Calculations on the gas-phase reaction B(OiPr)3 + H2S → B(OiPr)2(SH) + iPrOH with r²SCAN-D4//PBE0-D3(BJ) (remark: not checked against measurements; the barrier from the reactants' complex may be much higher) yield a ΔH^‡ at 298 K for one step, referenced to isolated reactants of 99.0 kJ/mol.
With r²SCAN ΔSCF, we obtain for the Ta$_\text{Sn}$-Ga$_\text{Sn}$ complex in cassiterite (tin dioxide) (charge 0, atom: Ta with 6 O at 1.93 to 2.06 Å, part of the defect) (remark: such values missed their lab check, which had only other elements; the frozen core may make Ta's shifts 10 to 20% too large) a Ta 4f XPS chemical shift vs. Ta on the Sn site (q = +1) of -0.55 eV, a Ta 4f BE shift due to initial-state effects, relative to the Ta-on-Sn defect at q = +1 of -0.58 eV and a Ta 4f XPS shift due to final-state effects (referenced to tantalum substituting for tin in the +1 charge state) of 0.03 eV.
Calculations on an F atom (in C5HF6O2; bonded to C; one of 6 alike) of reacted hexafluoroacetylacetone (enol) (split into C5HF6O2 (on Ga) and H (on O)) on OH-terminated amorphous InGaZnO$_{4}$ (6.9 OH nm⁻²) (adsorption density 0.86 nm⁻²) with r²SCAN ΔSCF on r²SCAN+rVV10 geometries (remark: not checked against measurements; one small patch, and a learned potential made the glass; the surface is metastable, as it has a lower form; other products may be lower) yield a F 1s core-level shift vs. C-bonded F lying 1.35 Å from its non-hydrogen neighbour in gaseous Hhfac of -0.95 eV, an initial-state part of the F 1s shift (relative to F bonded to C in gaseous Hhfac, 1.35 Å from its heavy neighbour) of -0.23 eV and a final-state (screening) part of the F 1s shift (relative to F bonded to C in gaseous Hhfac, 1.35 Å from its heavy neighbour) of -0.72 eV.
With RPBE//rev-vdW-DF2, we obtain for the reaction Mo(N(CH3)2)4* → Mo(N(CH3)2)3* + N(CH3)2* on Mo(110) precovered with 9.1 NH per nm² (surface cell area 1.75 nm²) (remark: the barrier may be too high, as the path starts above the reactants' lowest state; the layer rearranges into a higher form than its reference, and a lower one may exist) an E$_{TS}$ relative to the gas-phase reactant of 3.62 eV and a ΔE$_{a}$,app (covered − clean), with gas-phase reference states of 4.14 eV.
Calculations on an isolated Cu adatom on Ru(0001) under 3% biaxial tensile strain with r²SCAN+rVV10 yield a shortest adatom–Ru bond length at the saddle point of the hop with the lowest activation energy of 2.43 angstrom, a height h at the TS of the most favorable hop, above the top atom of the clean surface of 1.91 angstrom, a Bader charge at the saddle point of the lowest-barrier hop of 0.04 e and a magnitude of the Hirshfeld atomic spin population N↑ − N↓ of the adatom at the easiest hop's saddle point of 0.00 μ_B.
Calculations on a Cl atom (bonded to Al) of intact adsorbed AlMe2Cl on α-cristobalite SiO$_{2}$(101) surface with 4.9 Si-CH$_{3}$ groups per nm² (adsorption density 0.61 nm⁻²) with r²SCAN on r²SCAN+rVV10 geometries yield a ground-state q$_{Bader}$(Cl) of -0.82 e, a Bader atomic charge q(Cl) in the core-hole final state, hole charge counted of -0.01 e and a Bader electrons gained by the adsorbate upon core-hole creation (overestimates the charge transfer) of 0.10.
With r²SCAN+rVV10//rev-vdW-DF2, we obtain for the dissociation of adsorbed TiHN into adsorbed TiH and adsorbed N on the N/Ti-terminated (100) surface of TiN (remark: this method puts whole depositions too far uphill) a reaction energy for separately adsorbed reactants and products of 3.12 eV.
Calculations on SiMe3Cl adsorbed on fluorinated monoclinic HfO2(001), with 7.6 bridging F per nm² (coverage 0.95 per nm², reacted: split into SiC3H9 (on O) and Cl (on Hf), 1 Si-Cl bond opened) with rev-vdW-DF2//r²SCAN+rVV10 (remark: not checked against measurements; one of several forms of this termination; the surface is metastable, as it has a lower form; other products may be lower) yield a reactive chemisorption energy, gas-phase reference (negative = exothermic) of -1.11 eV.